First-principles data

## gas-phase Cr(C$_6$H$_6$)(CO)$_2$⁺ production via e⁻ + Cr(C$_6$H$_6$)(CO)$_3$ → Cr(C$_6$H$_6$)(CO)$_2$⁺ + CO + 2e⁻
r2SCAN-D4//ωB97X-D3(BJ) results
remark: not checked against measurements; the double hybrid and the other functionals disagree
thermodynamic threshold (T = 0 K): 8.83 eV

## reaction Ni(tmeda)Cl2(g) + 6 SiH3Cl(g) → NiSi2(s) + tmeda(g) + 4 SiH2Cl2(g) + 5 H2(g), tmeda: tetramethylethylenediamine
CCSD(T) with measured sublimation enthalpies and rev-vdW-DF2's formation energy of the solid results
ΔH(298 K) of reaction: -1.94 eV